First-principles data

Task: estimate the PET-OMat-S (machine-learned potential) result for Au2Pd5Sb(100) in I4/mmm (6.1 Å film).
Answer: γ_surf 1.14 J m-2

Task: estimate the PBEsol result for Au4Pd4Hf(110) in I4/mmm (12.2 Å film).
Answer: E_vac − EF 4.96 eV

Task: estimate the HSE06 result for RuLa(11-20) in P63/mmc (9.7 Å film) (remark: doubtful).
Answer: density of states within about 0.2 eV of the Fermi energy 0.479 states/eV per atom

Q: What does r2SCAN+rVV10 give for a ruthenium-on-iron substitution in FeMoV2 in Fm-3m (1 in 8)?
A: The density of states within about 0.4 eV of the Fermi energy is 0.566 states/eV per atom.

Task: estimate the r²SCAN result for CdCaC4N4S4 in C2.
Answer: bulk modulus 15 GPa

Task: estimate the r²SCAN result for a nickel-on-gold substitution (next to 11 Au, 1 Pt and 1 Sr) in Au11PtSr in P-1 (1 in 22).
Answer: a-axis lattice constant 5.669 Å, b lattice parameter 7.175 Å, lattice parameter c 7.220 Å and volume change per atom -0.548 %

Task: estimate the HSE06 result for Mo3Ta in P4/mmm.
Answer: density of states within about 0.4 eV of the Fermi energy 0.408 states/eV per atom

Q: What does PBEsol+DMFT give for an iron-on-cobalt substitution in RbCoF3 (rubidium cobalt fluoride) in P4/mmm (1 in 6)?
A: The maximum PM-phase persistent d-shell moment is 3.893 Bohr magnetons and the max. instantaneous d moment is 3.906 Bohr magnetons.